Simulation summary

the formation of [TiO(C2H6O2)(H2O)3]²⁺ from [TiO(H2O)5]²⁺ and C2H6O2 with release of 2 H2O in aqueous solution (ligand, in any protonation state: ethylene glycol) was studied in ωB97M-V/SMD//B3LYP-D4 with 12 explicit outer waters plus a DLPNO-CCSD(T) correction found without them (remark: not checked against measurements, and ωB97M-V/SMD's mean absolute error on binding constants is 2.5 log units), where its log K at 25 °C equals 2.0. A surface O atom (bonded to 2 Ti, and to Si of the adsorbate; 0.3 Å above the adsorbate-free surface's top heavy atom) beside reacted SiCl4 (split into Cl3Si (on O and Ti) and Cl (on Ti)) on pristine (101) facet of anatase TiO2 (coverage 0.86 per nm²) was studied in r2SCAN on r2SCAN+rVV10 geometries (remark: other products may be lower), where its Q_Bader of O (ground state) equals -1.48 e and its Bader charge on core-ionised O, counting the hole's positive charge equals -0.88 e. Calcium replacing aluminum adjacent to chlorine replacing oxygen in α-Al2O3 (charge +1, spin 1/2, about C1 symmetry) was studied in HSE06, where its summed spin population Σρ(Al) equals -0.01 electrons, its summed spin population Σρ(Ca) equals 0.02 electrons, its summed spin population Σρ(Cl) equals 0.00 electrons and its summed spin population Σρ(O) equals 1.00 electrons. Arsenic replacing silicon adjacent to phosphorus replacing carbon in 4H-SiC (on the hexagonal site of C and the quasi-cubic site of Si, net spin 0 μB at charge +2 and 1 μB at charge +1, in a metastable form at charge +2) was studied in HSE06 (remark: the same atoms are lower as another defect; one charge is never the lowest (negative U); the pair isn't bound at some charges), where its generalized coordinate change ΔQ, charge states +2/+1 equals 2.24 amu^½ Å and its ΔR_max between charge states +2 and +1 equals 0.23 Å. Within r2SCAN+rVV10, a neutral Al atom on Ga's site in clean GaAs(001)-c(4×4)β, strained by +3.0% in its plane (1.35 nm² cell) (remark: this method missed its lab check) is found to have a segregation energy from the ninth to the third atomic layer (negative if favourable) of 0.02 eV, an E_seg from atomic layer 9 to atomic layer 5 (negative if favourable) of -0.01 eV and an E_seg from atomic layer 9 to atomic layer 7 (negative if favourable) of 0.00 eV. Within PBEsol on HSE06 geometries, aluminum replacing gallium adjacent to cadmium replacing gallium in hexagonal GaN (charge 0, spin 1/2, about Cs symmetry, nucleus: N with 3 Ga at 1.94 to 1.95 Å and 1 Cd at 2.26 Å, with the most spin) is found to have a ¹⁴N Fermi contact hyperfine constant of 8.28 MHz, an axial part b of the ¹⁴N hyperfine interaction (A∥ = a_iso + 2b) of 12.9 MHz, a ¹⁴N NQCC of 1.23 MHz and a Voronoi spin population of the atom of 0.272 electrons. the gas-phase dissociative electron attachment e⁻ + CoCp(thf) → CoCp⁻ + THF (thf: tetrahydrofuran) was studied in B2GP-PLYP-D3(BJ)//ωB97X-D3(BJ) (remark: not checked against measurements; a structure keeps a stray imaginary mode), where its 0 K thermochemical threshold energy equals 0.39 eV. A free-standing 2.95 nm thick (110) film of TiAl (space group P4/mmm) (indices of the four-atom cell, 21 atomic layers, both faces Al-terminated, 300 K, current along [001]) was studied in r2SCAN (remark: not checked against measurements; magnetic here, unlike the bulk, perhaps spuriously; functionals differ widely on its moments), where its Sharvin conductance per unit width with EF shifted by -0.2 eV equals 20.2 G₀/nm, its Sharvin conductance per unit width with EF shifted by -0.1 eV equals 19.9 G₀/nm, its Sharvin conductance per unit width with EF shifted by +0.1 eV equals 24.1 G₀/nm and its Sharvin conductance per unit width with EF shifted by +0.2 eV equals 25.8 G₀/nm. An O atom (bonded to 2 In and 2 Zn; 3.53 Å from the defect) at interstitial H (charge -1; as H on metal; nearest metals In at 1.7 Å, Ga at 2.4 Å, Ga at 2.9 Å, In at 2.9 Å and In at 3.2 Å) in In-Ga-Zn oxide (amorphous, 3:1:1 metal atomic ratio) was studied in LAK on r2SCAN geometries (remark: such values missed their lab check; a learned potential made the glass; usually not the lowest form at this charge), where its oxygen-17 quadrupolar coupling C_Q equals 3.22 MHz. Within LAK on r2SCAN geometries, a Zn atom (bonded to 4 O at 1.89 to 2.41 Å) in non-crystalline Ga-Zn oxide of metal composition Ga:Zn = 2:1 (defect-free, quenched sample 7) (remark: such values missed their lab check; a learned potential made the glass) is found to have a ⁶⁷Zn NQCC (C_Q) of 35.5 MHz. aqueous [VO(H2PO4)(H2O)4]⁺ (distorted octahedral, doublet, ligand bound by 1 phosphoryl O, protonated at phosphoryl O ×2; ligand, in any protonation state: phosphate) was studied in B3LYP-D4/C-PCM with no outer waters, where its V–O(phosphoryl) bond length equals 1.954 Å, its V–O bond length for the oxo ligand equals 1.577 Å, its shortest vanadium–water bond length equals 2.040 Å and its longest V–O(H2O) bond equals 2.359 Å. Within HSE06, a Si vacancy near the nitrided SiO2/4H-SiC interfaces on both polar faces (0.6 Å into the 4H-SiC from interface 1, the Si face, (0001), of 4H-SiC against nitrided SiO2, at a site bonded to 3 C + 1 N) (remark: one site in one model; this method missed its lab check) is found to have an isotropic part of the C-13 hyperfine tensor on the atom with the most spin, charge state -2 of 59.9 MHz. A Zr atom (bonded to 5 O at 2.03 to 2.14 Å; 2.1 Å from the defect's centre; 0.9 Å into the amorphous ZrO2 from the interface) at an O vacancy (charge 0; 1.9 Å into the amorphous ZrO2 from the interface) in a stack of non-crystalline ZrO2 layer over a non-crystalline Al2O3 underlayer was studied in PBEsol ΔSCF on HSE06 geometries (remark: atoms' shifts narrowly missed their lab check; one small model of the interface), where its Zr 3d XPS peak shift toward higher binding energy from the average position inside the amorphous ZrO2 before the defect is introduced equals -0.90 eV, its initial-state part of ΔEB(Zr 3d) w.r.t. the mean EB of interior sites in amorphous ZrO2 with the defect absent equals -0.47 eV and its Zr 3d final-state shift, referenced to the mean peak position in the interior of the pristine amorphous ZrO2 equals -0.43 eV. A Ga atom (bonded to 5 O; 3.30 Å from the defect) at interstitial H (charge -1; as a hydroxyl; nearest metals Zn at 2.3 Å, Zn at 2.5 Å, Zn at 2.5 Å, Zn at 2.6 Å and Zn at 2.9 Å) in In-Ga-Zn oxide (amorphous, 1:1:4 metal atomic ratio) was studied in HSE06 on r2SCAN geometries (remark: such values missed their lab check; a learned potential made the glass; metals trap two of the electrons, and in HSE06 such forms are almost never as stable as charge +1; includes a lasting rearrangement of the glass), where its NQCC C_Q for Ga-71 equals 18.3 MHz. the gas-phase oxidative addition MoCl4 + SiHCl3 → MoH(SiCl3)Cl4 was studied in CCSD(T)//ωB97X-D3(BJ) (remark: the same calculation in ωB97M-V missed its lab check on transition metals' reaction enthalpies), where its enthalpy change of the reaction at 298 K equals 122.1 kJ mol⁻¹. The close-packed ledge of type B (triangular microfacet) on the (111) surface, Ti-terminated, of TiN (titanium nitride) (space group Fm-3m) (unreconstructed, one layer high, from the vicinal (331) surface with terraces 6.0 Å wide, second lowest-energy edge termination in PBEsol at midway chemical potentials, whose least coordinated atom is Ti with 2 neighbours, with 0.33 fewer N atoms per period than the crystal and its terraces would have) was studied in r2SCAN+rVV10 on rescaled PBEsol geometries (remark: this method missed its lab check; run without spin, though a magnetic state lies lower; the unreconstructed terrace may be unstable against steps), where its E_step per period (μ halfway between the pure-element limits) equals 900 meV, its step formation energy β per unit length (chemical potentials halfway between the elemental limits) equals 300.6 meV/Å, its E_step per period (Ti-rich, μ_Ti = μ of pure Ti) equals 218 meV and its E_step per period (N-rich, μ_N = μ of pure N) equals 1582 meV. Within HSE06 on r2SCAN geometries, an O atom (bonded to 1 Ga and 2 Zn; 3.67 Å from the defect) at an O vacancy (charge +2; the missing O was bonded to 2 Ga and 1 Zn; nearest metals Ga at 1.9 Å, Zn at 2.2 Å, Zn at 3.3 Å, Zn at 3.5 Å and Zn at 3.5 Å) in non-crystalline Ga-Zn oxide of metal composition Ga:Zn = 1:5 (remark: such values missed their lab check; a learned potential made the glass; includes a lasting rearrangement of the glass) is found to have an oxygen-17 quadrupolar coupling C_Q of 5.55 MHz. Within DD-PBE0 on HSE06 geometries, germanium replacing zirconium adjacent to silicon replacing zirconium in monoclinic ZrO2 (charge +1, spin 1/2, about C1 symmetry) is found to have a summed spin population Σρ(Ge) of 0.00 electrons, a summed spin population Σρ(O) of 1.02 electrons, a summed spin population Σρ(Si) of 0.00 electrons and a summed spin population Σρ(Zr) of -0.02 electrons. a Fe adatom on W(110) was studied in r2SCAN+rVV10, where its closest W separation at the energetically most favourable adsorption site equals 2.45 Å, its elevation above the unadsorbed surface's outermost atom at the energetically lowest site equals 1.84 Å, its Bader charge in the ground-state adsorption site equals -0.03 e and its absolute Hirshfeld spin moment of the adatom at its most stable site equals 2.91 Bohr magnetons. Within r2SCAN, magnesium replacing aluminum adjacent to magnesium replacing aluminum in wurtzite AlN (in its lowest form at each charge) (remark: not checked against measurements) is found to have an Ω_rel for q = -1 with EF at the valence-band maximum of 9.7 Å3, a relaxation volume in charge state -1 with the Fermi level at the conduction band minimum of 2.9 Å3, a slope of defect formation energy vs. (001) biaxial tensile strain, charge state -1, Fermi level at VBM of -379 meV/%, a strain derivative of the defect formation energy for uniaxial stress along [100] (tensile strain positive), charge state -1, EF at the VBM, minimum over defect orientations of -139 meV/% and a maximum strain derivative of the defect formation energy over orientations, uniaxial tension along [100], charge state -1, Fermi level at the VBM of -133 meV/%. Within r2SCAN+rVV10, anatase TiO2 with 1 Zn for Ti and 1 interstitial Zn in 16 formula units (lowest arrangement found, stress-free, space group Pmm2) (remark: not checked against measurements; functionals give different space groups) is found to have an O character of the VBM of 0.77, a Zn character of the VBM of 0.21 and a Ti weight at the conduction band minimum (CBM) of 0.96. Within r2SCAN on r2SCAN+rVV10 geometries, a surface Al atom (bonded to 7 Al, and to Cl of the adsorbate; 0.3 Å above the adsorbate-free surface's top heavy atom; one of 2 alike) beside intact adsorbed Si2Cl6 on bare Al(111) (coverage 0.91 per nm²) (remark: partly dissociated, with a bond stretched by over 18%; at best metastable, as a reacted form is lower) is found to have a Q_Bader of Al (ground state) of 0.60 e and a Bader charge on core-ionised Al, counting the hole's positive charge of -0.64 e. the reaction SiH2I2* → SiH2I* + I* on Si-terminated IrSi(011) (axes b < a < c) precovered with 4.4 PF3 per nm² (1.57 nm² cell) was studied in harmonic transition-state theory on optB88-vdW//rev-vdW-DF2 (remark: the same calculation in rev-vdW-DF2 missed its lab check on clean surfaces' barriers; an adsorbed state may be short-lived), where its base-10 logarithm of the per-site reverse rate constant in s⁻¹ at 300 °C and unit coverages equals -1.4. Within binary-encounter-Bethe (BEB) theory on G0W0 levels//ωB97X-D3(BJ), gaseous RuCpCl(CO)2 (name: dicarbonylchloro(cyclopentadienyl)ruthenium) (remark: not checked against measurements) is found to have a Maxwellian electron-impact ionization rate coefficient at Te = 2 eV of 1e-15 m³/s, a Maxwellian electron-impact ionization rate coefficient at Te = 3 eV of 6.9e-15 m³/s, a Maxwellian electron-impact ionization rate coefficient at Te = 5 eV of 4e-14 m³/s and a Maxwellian electron-impact ionization rate coefficient at Te = 10 eV of 1.9e-13 m³/s.